Computed values

[r2SCAN] La2Ni5Cu5 (Pmmm): plasma frequency ωp = 3.79 eV, RMS Fermi velocity = 3.92 ×10⁵ m/s, ρλ = 14.2 ×10⁻¹⁶ Ω m², lowest plasma frequency ωp = 3.03 eV, maximum Drude plasma frequency = 4.95 eV, ρ0λ along the best axis = 9.01 ×10⁻¹⁶ Ω m²
[r2SCAN] SmPdSb2 (P4/nmm): plasma frequency ωp = 4.21 eV, RMS Fermi velocity = 5.26 ×10⁵ m/s, ρλ = 16.5 ×10⁻¹⁶ Ω m², lowest plasma frequency ωp = 2.58 eV, maximum Drude plasma frequency = 4.82 eV, ρ0λ along the best axis = 12.7 ×10⁻¹⁶ Ω m²
[r2SCAN] La2Rh4ZnGe3 (P-4m2): plasma frequency ωp = 3.63 eV, RMS Fermi velocity = 3.74 ×10⁵ m/s, ρλ = 15.6 ×10⁻¹⁶ Ω m², lowest plasma frequency ωp = 2.46 eV, maximum Drude plasma frequency = 4.10 eV, ρ0λ along the best axis = 12.4 ×10⁻¹⁶ Ω m²
[r2SCAN] Mg2Rh12P7 (P-6): plasma frequency ωp = 2.05 eV, RMS Fermi velocity = 2.32 ×10⁵ m/s, ρλ = 31.9 ×10⁻¹⁶ Ω m², lowest plasma frequency ωp = 1.52 eV, maximum Drude plasma frequency = 2.81 eV, ρ0λ along the best axis = 17.4 ×10⁻¹⁶ Ω m²
[r2SCAN] Ni15PdZn4 (P4/mmm): plasma frequency ωp = 4.11 eV, RMS Fermi velocity = 2.96 ×10⁵ m/s, ρλ = 11.6 ×10⁻¹⁶ Ω m², lowest plasma frequency ωp = 3.71 eV, maximum Drude plasma frequency = 4.29 eV, ρ0λ along the best axis = 10.3 ×10⁻¹⁶ Ω m²
[r2SCAN] Ta4VMo (P4/mmm): plasma frequency ωp = 5.00 eV, RMS Fermi velocity = 3.91 ×10⁵ m/s, ρλ = 8.44 ×10⁻¹⁶ Ω m², lowest plasma frequency ωp = 3.43 eV, maximum Drude plasma frequency = 5.62 eV, ρ0λ along the best axis = 6.74 ×10⁻¹⁶ Ω m²
[r2SCAN] Pr2Co3Ge5 (Ibam): plasma frequency ωp = 2.52 eV, RMS Fermi velocity = 2.77 ×10⁵ m/s, ρλ = 24.0 ×10⁻¹⁶ Ω m², lowest plasma frequency ωp = 2.43 eV, maximum Drude plasma frequency = 2.64 eV, ρ0λ along the best axis = 23.0 ×10⁻¹⁶ Ω m²
[r2SCAN] MnPtZnGa (I-4m2): plasma frequency ωp = 3.50 eV, RMS Fermi velocity = 4.93 ×10⁵ m/s, ρλ = 22.3 ×10⁻¹⁶ Ω m², lowest plasma frequency ωp = 3.07 eV, maximum Drude plasma frequency = 3.70 eV, ρ0λ along the best axis = 20.4 ×10⁻¹⁶ Ω m²
[r2SCAN] Sc2ZrNi2 (P4/mbm): plasma frequency ωp = 3.02 eV, RMS Fermi velocity = 2.88 ×10⁵ m/s, ρλ = 17.0 ×10⁻¹⁶ Ω m², lowest plasma frequency ωp = 2.98 eV, maximum Drude plasma frequency = 3.05 eV, ρ0λ along the best axis = 16.5 ×10⁻¹⁶ Ω m²
[r2SCAN] GdNi2 (Fd-3m): plasma frequency ωp = 3.10 eV, RMS Fermi velocity = 3.86 ×10⁵ m/s, ρλ = 20.5 ×10⁻¹⁶ Ω m², spin polarization P of the electric current = 7 %
[r2SCAN] Mn6CN (R-3): plasma frequency ωp = 2.18 eV, RMS Fermi velocity = 1.71 ×10⁵ m/s, ρλ = 19.8 ×10⁻¹⁶ Ω m², lowest plasma frequency ωp = 2.15 eV, maximum Drude plasma frequency = 2.24 eV, ρ0λ along the best axis = 19.8 ×10⁻¹⁶ Ω m²
[r2SCAN] PdPt6Sn (P4/mmm): plasma frequency ωp = 5.12 eV, RMS Fermi velocity = 3.88 ×10⁵ m/s, ρλ = 8.04 ×10⁻¹⁶ Ω m², lowest plasma frequency ωp = 5.10 eV, maximum Drude plasma frequency = 5.13 eV, ρ0λ along the best axis = 8.04 ×10⁻¹⁶ Ω m²
[r2SCAN] Nb5MoSb2 (P-4m2): plasma frequency ωp = 3.25 eV, RMS Fermi velocity = 4.41 ×10⁵ m/s, ρλ = 21.0 ×10⁻¹⁶ Ω m², lowest plasma frequency ωp = 3.10 eV, maximum Drude plasma frequency = 3.53 eV, ρ0λ along the best axis = 18.1 ×10⁻¹⁶ Ω m²
[r2SCAN] SrPd2SbAs (P4/nmm): plasma frequency ωp = 4.18 eV, RMS Fermi velocity = 5.75 ×10⁵ m/s, ρλ = 18.3 ×10⁻¹⁶ Ω m², lowest plasma frequency ωp = 2.44 eV, maximum Drude plasma frequency = 4.82 eV, ρ0λ along the best axis = 13.8 ×10⁻¹⁶ Ω m²
[r2SCAN] Nb5Mo4Au (P4/mmm): plasma frequency ωp = 4.72 eV, RMS Fermi velocity = 4.02 ×10⁵ m/s, ρλ = 10.7 ×10⁻¹⁶ Ω m², lowest plasma frequency ωp = 4.42 eV, maximum Drude plasma frequency = 4.85 eV, ρ0λ along the best axis = 9.34 ×10⁻¹⁶ Ω m²
[r2SCAN] ScZr2Ga (P4/mmm): plasma frequency ωp = 3.28 eV, RMS Fermi velocity = 2.95 ×10⁵ m/s, ρλ = 15.3 ×10⁻¹⁶ Ω m², lowest plasma frequency ωp = 3.21 eV, maximum Drude plasma frequency = 3.31 eV, ρ0λ along the best axis = 14.6 ×10⁻¹⁶ Ω m²
[r2SCAN] HfZrCSe (P-3m1): plasma frequency ωp = 3.02 eV, RMS Fermi velocity = 5.74 ×10⁵ m/s, ρλ = 33.7 ×10⁻¹⁶ Ω m², lowest plasma frequency ωp = 2.39 eV, maximum Drude plasma frequency = 3.29 eV, ρ0λ along the best axis = 28.2 ×10⁻¹⁶ Ω m²
[r2SCAN] ZrNbMoIr (F-43m): plasma frequency ωp = 3.56 eV, RMS Fermi velocity = 5.38 ×10⁵ m/s, ρλ = 22.6 ×10⁻¹⁶ Ω m²
[r2SCAN] ScS (P63/mmc): plasma frequency ωp = 2.72 eV, RMS Fermi velocity = 3.51 ×10⁵ m/s, ρλ = 27.8 ×10⁻¹⁶ Ω m², lowest plasma frequency ωp = 1.83 eV, maximum Drude plasma frequency = 3.06 eV, ρ0λ along the best axis = 23.2 ×10⁻¹⁶ Ω m²
[r2SCAN] NiRh14Al (P4/mmm): plasma frequency ωp = 4.95 eV, RMS Fermi velocity = 3.40 ×10⁵ m/s, ρλ = 7.84 ×10⁻¹⁶ Ω m², lowest plasma frequency ωp = 4.12 eV, maximum Drude plasma frequency = 5.32 eV, ρ0λ along the best axis = 7.03 ×10⁻¹⁶ Ω m²
[r2SCAN] V3Mn8In (P3m1): plasma frequency ωp = 1.17 eV, RMS Fermi velocity = 0.99 ×10⁵ m/s, ρλ = 38.4 ×10⁻¹⁶ Ω m², lowest plasma frequency ωp = 1.11 eV, maximum Drude plasma frequency = 1.30 eV, ρ0λ along the best axis = 32.0 ×10⁻¹⁶ Ω m²
[r2SCAN] SrCaAgAu (Amm2): plasma frequency ωp = 4.42 eV, RMS Fermi velocity = 5.77 ×10⁵ m/s, ρλ = 16.3 ×10⁻¹⁶ Ω m², lowest plasma frequency ωp = 3.90 eV, maximum Drude plasma frequency = 5.24 eV, ρ0λ along the best axis = 12.7 ×10⁻¹⁶ Ω m²
[r2SCAN] Sr4ZnGa2 (I4/mmm): plasma frequency ωp = 2.41 eV, RMS Fermi velocity = 3.71 ×10⁵ m/s, ρλ = 33.5 ×10⁻¹⁶ Ω m², lowest plasma frequency ωp = 1.58 eV, maximum Drude plasma frequency = 2.73 eV, ρ0λ along the best axis = 26.8 ×10⁻¹⁶ Ω m²
[r2SCAN] La3Pd5Ge (Imma): plasma frequency ωp = 2.34 eV, RMS Fermi velocity = 3.17 ×10⁵ m/s, ρλ = 31.7 ×10⁻¹⁶ Ω m², lowest plasma frequency ωp = 2.00 eV, maximum Drude plasma frequency = 2.71 eV, ρ0λ along the best axis = 25.2 ×10⁻¹⁶ Ω m²
[r2SCAN] Mn5Ru6Si (Immm): plasma frequency ωp = 2.38 eV, RMS Fermi velocity = 2.23 ×10⁵ m/s, ρλ = 20.6 ×10⁻¹⁶ Ω m², lowest plasma frequency ωp = 1.89 eV, maximum Drude plasma frequency = 3.04 eV, ρ0λ along the best axis = 13.2 ×10⁻¹⁶ Ω m²
[r2SCAN] Ca2MgIr4P3 (P-4m2): plasma frequency ωp = 3.29 eV, RMS Fermi velocity = 4.59 ×10⁵ m/s, ρλ = 22.9 ×10⁻¹⁶ Ω m², lowest plasma frequency ωp = 3.22 eV, maximum Drude plasma frequency = 3.44 eV, ρ0λ along the best axis = 21.4 ×10⁻¹⁶ Ω m²
[r2SCAN] PdIn3 (Pnma): plasma frequency ωp = 5.51 eV, RMS Fermi velocity = 9.11 ×10⁵ m/s, ρλ = 15.6 ×10⁻¹⁶ Ω m², lowest plasma frequency ωp = 4.97 eV, maximum Drude plasma frequency = 5.85 eV, ρ0λ along the best axis = 14.0 ×10⁻¹⁶ Ω m²
[r2SCAN] Ca2Au3Al4Ge2 (Cmmm): plasma frequency ωp = 5.09 eV, RMS Fermi velocity = 8.24 ×10⁵ m/s, ρλ = 15.9 ×10⁻¹⁶ Ω m², lowest plasma frequency ωp = 3.59 eV, maximum Drude plasma frequency = 5.89 eV, ρ0λ along the best axis = 12.2 ×10⁻¹⁶ Ω m²
[r2SCAN] Sc5Mg2Ir2Pd (P4/mbm): plasma frequency ωp = 2.59 eV, RMS Fermi velocity = 2.32 ×10⁵ m/s, ρλ = 20.5 ×10⁻¹⁶ Ω m², lowest plasma frequency ωp = 1.94 eV, maximum Drude plasma frequency = 3.55 eV, ρ0λ along the best axis = 14.4 ×10⁻¹⁶ Ω m²
[r2SCAN] YbBe2H6 (P-1): plasma frequency ωp = 0.39 eV, RMS Fermi velocity = 1.33 ×10⁵ m/s, ρλ = 616 ×10⁻¹⁶ Ω m², lowest plasma frequency ωp = 0.19 eV, maximum Drude plasma frequency = 0.51 eV, ρ0λ along the best axis = 404 ×10⁻¹⁶ Ω m²
[r2SCAN] CrRh4Zn3 (P4/mmm): plasma frequency ωp = 4.01 eV, RMS Fermi velocity = 4.70 ×10⁵ m/s, ρλ = 15.0 ×10⁻¹⁶ Ω m², lowest plasma frequency ωp = 3.98 eV, maximum Drude plasma frequency = 4.03 eV, ρ0λ along the best axis = 14.7 ×10⁻¹⁶ Ω m²
[r2SCAN+rVV10] La3Te2S (P-3m1): plasma frequency ωp = 3.67 eV, RMS Fermi velocity = 4.91 ×10⁵ m/s, ρλ = 19.0 ×10⁻¹⁶ Ω m², lowest plasma frequency ωp = 3.51 eV, maximum Drude plasma frequency = 3.96 eV, ρ0λ along the best axis = 16.3 ×10⁻¹⁶ Ω m²